tetragonal Bi₂Cu₂O₂TeSe in P4mm, (101) slab, top layer Te, then O, from the bulk band edges by r²SCAN -> ionization energy 4.83 eV
filled skutterudite PrFe₄Sb₁₂, (111) slab, top layer PrSb₃ (out of PrSb₆), then 3 Sb by r²SCAN -> work function 4.28 eV